First-principles data

Crystal & Case & Theory & Remark & Result \\
\hline
thermal ALD of WSi2 on Si-terminated tetragonal WSi2(112) using WOF4, SiHCl3 and H2 in sequence & doses: 10 Pa for 2 s then 100 Pa for 10 s then 100 Pa for 10 s, with 5 s purges & a mean-field microkinetic model on optB88-vdW//rev-vdW-DF2 (worse than guessing on published processes) & this model missed its lab check; some by-products' volatility is assumed; saturation is unsure, as dense layers rebuild the surface; no growth of WSi2, with solid SiO2 favoured; that may be false, as this functional puts deposition too far uphill & net Si growth per cycle (100 °C) 0.00 atoms/nm²; net W growth per cycle (100 °C) 0.00 atoms/nm² \\
thermal ALD of TiSi2 on Si-terminated C49-TiSi2(021) (axes a < c < b) from TiCl4, then SiHCl3, then H2 & doses: 10 Pa for 2 s then 100 Pa for 10 s then 100 Pa for 10 s, with 5 s purges & a mean-field microkinetic model on RPBE//rev-vdW-DF2 (worse than guessing on published processes) & this model missed its lab check; saturation is unsure, as dense layers rebuild the surface; no growth of TiSi2; that may be false, as this functional puts deposition too far uphill & net Si growth per cycle (400 °C) 0.00 atoms/nm²; net Ti growth per cycle (400 °C) 0.00 atoms/nm² \\
thermal atomic layer deposition of TaSi2 from TaI5, followed by SiH4 and then H2, on the Si-terminated TaSi2(10-12) surface & doses: 10 Pa for 2 s then 100 Pa for 10 s then 100 Pa for 10 s, with 5 s purges & a mean-field microkinetic model on RPBE//rev-vdW-DF2 (worse than guessing on published processes) & this model missed its lab check; growth from the precursor alone may be false; some by-products' volatility is assumed; saturation is unsure, as dense layers rebuild the surface; no growth of TaSi2; that may be false, as this functional puts deposition too far uphill & net Si growth per cycle (100 °C) 0.00 atoms/nm²; net Ta growth per cycle (100 °C) 0.00 atoms/nm²; net Si growth per cycle (200 °C) 0.00 atoms/nm²; net Ta growth per cycle (200 °C) 0.00 atoms/nm²; net Si growth per cycle (300 °C) 0.060 atoms/nm²; net Ta growth per cycle (300 °C) 0.030 atoms/nm² \\